Within PBEsol, Re diffusion along the coincidence-site-lattice interface between Rh(111) and Al-terminated α-Al2O3(0001) (matched at 3:1 surface cells, rotated by 30°, Al2O3 strained by -2.2% and -2.2%) (remark: the same calculation in r2SCAN missed its lab check; an idealized interface; the cell's two interfaces act on each other across the thin layer) is found to have a migration barrier of the Re_Rh–V_Rh complex in the [-101] direction of 3.23 eV and a migration barrier of the Re_Rh–V_Rh complex in the [1-21] direction of 3.23 eV.